Pd2NiTe2 [Ibam] by HSE06 hybrid DFT (remark: doubtful: it includes the strain energy of another functional's geometry) -> formation energy -0.43 eV per atom
Ni5Ge [C2/m] by HSE06 hybrid DFT (remark: doubtful: it includes the strain energy of another functional's geometry) -> formation energy -0.19 eV per atom